compound & space group & case & theory & remark & result \\
\hline
CsSm2Ag3Te5 & Cmcm & - & r²SCAN+rVV10 & - & max. phonon frequency 158 cm⁻¹; maximum longitudinal phonon frequency at the Gamma point 158 cm⁻¹; average phonon frequency 89 cm⁻¹; Debye temperature from the mean phonon frequency 171 K; largest phonon DOS gap 0 cm⁻¹; E$_{ZPE}$ 16.6 meV per atom \\
MgO & Ibam, no. 72 & at 600 K & DFT (r2SCAN) & - & median velocity of phonons carrying heat along the worst-conducting direction 3.3 km/s; median heat-carrier lifetime in the least thermally conductive direction 11 ps \\
dolomite-type SrSn(BO3)2 & R-3 & holes & r²SCAN + SOC & - & Seebeck coefficient S at T = 900 K and doping concentration 1e+18 cm⁻³ 869 μV/K; Seebeck coefficient S at T = 900 K and doping concentration 1e+19 cm⁻³ 671 μV/K; Seebeck coefficient S at T = 900 K and doping concentration 1e+20 cm⁻³ 473 μV/K; Seebeck coefficient S at T = 900 K and doping concentration 1e+21 cm⁻³ 276 μV/K \\
InAlO$_3$ & P6$_3$/mmc, no. 194 & - & DFT (r2SCAN) & - & In RMS displacement per axis at 0 K 0.032 Å; Al RMS displacement per axis at 0 K 0.042 Å; O RMS displacement per axis at 0 K 0.051 Å \\
BaSn & Cmcm & holes & HSE06 + SOC & - & maximum power factor per unit relaxation time (PF/τ) at room temperature 0.63 ×10¹⁰ W/(m K² s); maximum power factor per unit relaxation time (PF/τ) at 600 K 0.95 ×10¹⁰ W/(m K² s); maximum power factor per unit relaxation time (PF/τ) at 900 K 0.82 ×10¹⁰ W/(m K² s) \\
La$_3$CuGeS$_7$ & P6$_3$, no. 173 & - & DFT (r2SCAN) & - & La RMS displacement per axis at 298 K 0.087 Å; Cu RMS displacement per axis at 298 K 0.111 Å; Ge RMS displacement per axis at 298 K 0.085 Å; S RMS displacement per axis at 298 K 0.093 Å \\
Sc3Zn3N & Fd-3m & - & DFT (r2SCAN) & - & T$_c$ (μ* = 0.10) 0.00 K; T$_c$ (μ* = 0.16) 0.00 K \\
orthorhombic perovskite BiInO$_3$ & Pna2$_1$, no. 33 & - & DFT (r2SCAN) & - & percentage change in lattice constant a for a volume change of 1% 0.05; percent change in lattice parameter b per 1% change in volume 0.26; percentage change in lattice constant c for a volume change of 1% 0.69 \\
Ba$_2$CaGa$_2$As$_4$ & C2/m, no. 12 & electron transport & HSE06 + SOC & - & Seebeck coefficient S at T = 600 K and doping concentration 1e+18 cm⁻³ -428 μV/K; Seebeck coefficient S at T = 600 K and doping concentration 1e+19 cm⁻³ -348 μV/K; Seebeck coefficient S at T = 600 K and doping concentration 1e+20 cm⁻³ -175 μV/K; Seebeck coefficient S at T = 600 K and doping concentration 1e+21 cm⁻³ -23 μV/K \\
YCuP$_2$ & P4/nmm, no. 129 & - & DFT (r2SCAN) & has imaginary modes & minimum phonon frequency (negative if imaginary) -195 cm⁻¹; max. phonon frequency 343 cm⁻¹ \\
alpha-VO(SO$_4$) & - & - & r²SCAN+U+rVV10 and HSE06 & - & frequency of the strongest IR mode 1085 cm⁻¹; IR intensity of the most intense mode 3367 km/mol; total infrared intensity 6269 km/mol; wavenumber of the highest-lying longitudinal polar phonon 1248 cm⁻¹ \\
Al6Ge5 & R-3c & holes & HSE06 + SOC & - & maximum power factor per unit relaxation time (PF/τ) at room temperature 18 ×10¹⁰ W/(m K² s); maximum power factor per unit relaxation time (PF/τ) at 600 K 56 ×10¹⁰ W/(m K² s); maximum power factor per unit relaxation time (PF/τ) at 900 K 95 ×10¹⁰ W/(m K² s) \\
Zr2FePdBi2 & I-42d & - & DFT (r2SCAN) & signs depend on the cell's orientation & purely electronic Pockels coefficient r63 -1.09 pm/V; purely electronic Pockels coefficient r41 -1.08 pm/V \\
tetradymite-type Sb2Te2Se & R-3m & - & r²SCAN+rVV10 & - & average on-site force constant of Sb 73 N/m; average on-site force constant of Te 74 N/m; average on-site force constant of Se 57 N/m \\
AlSiSe & R-3m & at 300 K & r²SCAN+rVV10 & - & frequency below which phonons contribute 50% of κ$_L$ 65 cm⁻¹; frequency below which phonons contribute 90% of κ$_L$ 164 cm⁻¹ \\
ZnSc$_2$O$_4$ spinel & - & electron transport & HSE06 + SOC & - & Seebeck coefficient S at T = 600 K and doping concentration 1e+18 cm⁻³ -484 μV/K; Seebeck coefficient S at T = 600 K and doping concentration 1e+19 cm⁻³ -289 μV/K; Seebeck coefficient S at T = 600 K and doping concentration 1e+20 cm⁻³ -119 μV/K \\